Calculated properties

Within r2SCAN+rVV10, an O atom (in Cl3HfMgO; bonded to Hf and Mg) of the adsorbed product of the step Mg-O-H* + HfCl4 → Mg-O-HfCl3* + HCl (earlier: MgCp2 binds at O-H and loses Cp as CpH, then H2O replaces the grafted group's Cp with OH, releasing CpH) on (101) surface of α-cristobalite SiO2 with a single-silanol density of 4.9 nm⁻² (coverage 0.61 per nm²) (remark: the product may have lower forms) is found to have a bond length O-Hf of 1.82 Å, a bond length O-Mg of 1.90 Å and a height above the adsorbate-free surface's top heavy atom of 1.8 Å.

Within r2SCAN+rVV10, a surface O atom (bonded to Hf, and to Hf of the adsorbate; level with the adsorbate-free surface's top heavy atom) beside the adsorbed product of the step O-HfCl3* + H2O → O-HfCl2(OH)* + HCl (earlier: HfCl4 binds at O-H and loses Cl as HCl) on amorphous HfO2 with 6.7 OH groups/nm² (coverage 0.84 per nm²) (remark: one small patch, and a learned potential made the glass; the product may have lower forms) is found to have a bond length O-Hf of 2.04 Å and a bond length O-Hf (to the adsorbate) of 1.87 Å.